Computed values

crystal	case	theory	remark	result
surface-hydroxylated m-HfO2(-111) (2.3 OH_t and 2.3 OH_br per nm²)	surface Hf atom (bonded to 7 O; 1.8 Å below the adsorbate-free surface's top heavy atom) beside intact adsorbed HfCl4, adsorbed at an areal density of 0.76/nm²	PBEsol ΔSCF on r2SCAN+rVV10 geometries	its lab check passed, but had no case like this; partly dissociated, with a bond stretched by over 18%; at best metastable, as a reacted form is lower; a bond of the surface opens; less sure for a transition metal in a compound	ΔBE(Hf 4f7/2) vs. the substrate peak -0.02 eV
α-cristobalite SiO2(101) surface with 4.9 single silanol groups per nm²	Hf atom (in Cl3GeH2HfO3; bonded to O and 3 Cl, and to O of the surface) of the adsorbed product of the step Ge-O-H* + HfCl4 → Ge-O-HfCl3* + HCl (earlier: GeCl4 binds at O-H and loses Cl as HCl, then H2O replaces the grafted group's Cl with OH, releasing HCl (three times)), adsorbed at an areal density of 0.61/nm²	HSE06 ΔSCF on r2SCAN+rVV10 geometries	not checked against measurements; the product may have lower forms; less sure for a transition metal in a compound	Hf 4f7/2 chemical shift referenced to the hafnium atom bonded to 4 Cl in the free HfCl4 molecule -1.14 eV